First-principles data

Pt(111) (clean surface), surface Pt atom (bonded to 9 Pt, and to O of the adsorbate; level with the adsorbate-free surface's top heavy atom) beside intact adsorbed MeOH, surface coverage 0.94 nm⁻²
functional: r2SCAN+rVV10
shortest Pt–Pt bond length: 2.79 Å
d_max(Pt–Pt): 2.82 Å
r(Pt_surf–O_ads): 2.27 Å